Simulation summary

Formula, Case, Theory, Remark, "Modification-induced vacuum level shift, measured against the potential deep inside the slab [eV]"
"β-Si3N4(0001) with 6.0 NH2 and 6.0 NH per nm², after adsorbing 5.3 HF per nm²", 1.50 nm² cell, rev-vdW-DF2//r2SCAN+rVV10, -, 0.44
"diamond(111), with one H on each top C atom, after replacing 9.1 H per nm² by Cl", 0.88 nm² slab cell, rev-vdW-DF2//r2SCAN+rVV10, r2SCAN+rVV10 missed its lab check on level shifts, 2.09
"4H-SiC(000-1), with one H on each top C atom, after adsorbing 1.0 HF per nm²", 0.98 nm² cell, rev-vdW-DF2//r2SCAN+rVV10, "a rebuilt layer, which a real surface needn't reach; on the hexagonally stacked one of this polytype's two terraces; r2SCAN+rVV10 missed its lab check on level shifts", 0.51
"GaN(10-10), with one NH2 on each top Ga and one H on each top N, after replacing 4.1 NH2 per nm² by Cl", 0.99 nm² cell, rev-vdW-DF2//r2SCAN+rVV10, -, 0.77